First-principles data

1. clean ZnO(10-10) (wurtzite), reaction WF5* → WF4* + F* (further dissociation; following WF6 → WF5* + F*; the grafted W is bonded to one O of the surface), surface supercell of 1.34 nm²: r²SCAN+rVV10 (remark: not checked against measurements; the initial surface has a lower form) reaction energy 0.11 eV, reaction energy (to the product, at the best site found) -1.31 eV
2. otherwise H-covered diamond(001)-2×1, reaction H(g) + NH2* → NH* + H2(g) (abstraction by a radical) at a surface C atom, a neighbouring C bears H, 1.01 nm² cell: transition-state theory on ωB97M-V//r²SCAN+rVV10 with a CCSD(T) cluster correction (remark: r2SCAN+rVV10 missed its lab check on barriers) log10 of the rate of crossing the barrier in s⁻¹ (from the gas at 1 Torr, per free site, 700 °C) 3.1, log10 of the rate of crossing the barrier in s⁻¹ (from the gas at 1 Torr, per free site, 900 °C) 3.4, log10 of the rate of crossing the barrier in s⁻¹ (from the gas at 1 Torr, per free site, 1100 °C) 3.7
3. unfunctionalized TiN(100), ordered monolayer of the carboxylic acid C13H23F3O2 (R-COOH → RCOO* + ½ H2, R = 12,12,12-trifluorododecyl): r²SCAN+rVV10 on rev-vdW-DF2 geometries (remark: not checked against measurements; a small difference, which magnifies errors) reaction energy per added molecule (on going from 3.20 to 3.74 per nm², negative if favourable) -3.7 eV, reaction energy per added molecule (on going from 3.74 to 4.48 per nm², negative if favourable) -3.9 eV
4. the gas-phase protolysis In(CH3)3 + (CH3)3CNH2 → In((CH3)3CNH)(CH3)2 + CH4: ωB97X-D3(BJ) In-C distance (reacting bond in the first reactant) 2.15 Å, In-C Mayer bond order (reacting bond in the first reactant) 1.03, Hirshfeld charge on the In in the first reactant 0.60 e, H-N distance (reacting bond in the second reactant) 1.02 Å, H-N Mayer bond order (reacting bond in the second reactant) 0.99
5. HCHO adsorbed on Al/Ru-terminated RuAl(110): rev-vdW-DF2 shortest bond from adsorbate C to surface Ru 2.14 Å, shortest bond from adsorbate H to surface Ru 1.80 Å, shortest bond from adsorbate O to surface Al 1.90 Å, shortest bond from adsorbate O to surface Ru 2.26 Å, longest C-H bond length within the adsorbate 1.23 Å, C-O bond length within the adsorbate 1.38 Å
6. gas-phase DEA channel yielding allyl⁻ and GeCl3 from Ge(allyl)Cl3: CCSD(T)//ωB97X-D3(BJ) (remark: not checked against measurements) thermochemical threshold energy at 0 K 2.33 eV
7. SiCl4* → SiCl3* + Cl* on C54-TiSi2(111), Si-terminated, 10.3 Cl nm⁻² precoverage, A = 1.36 nm²: rev-vdW-DF2 (remark: this method missed its lab check on clean surfaces' barriers; the surface itself rearranges; the layer rearranges into a lower form than its reference; an adsorbed state may be short-lived; the layer has a lower arrangement that the search missed; the barrier may be too high, as the path starts above the reactants' lowest state; counts from the reactant's rearranged layer; the top may be too high, as its layer is in a higher form than the reactant's; may include a further rebuilding of the surface; the barrier may be too low, as DFT didn't follow the whole path) activation barrier from the adsorbed reactant 2.13 eV
8. clean Cu(110) single-crystal surface, ordered monolayer of the thiol C6H6S (R-SH → RS* + ½ H2, R = phenyl), molecular coverage 3.72 nm⁻², 1 per periodic cell: rev-vdW-DF2 (remark: this kind of calculation missed its lab check; without the metal adatoms that real thiolates bind; such tilts were far too large) tilt of the tails from the surface normal 59 degrees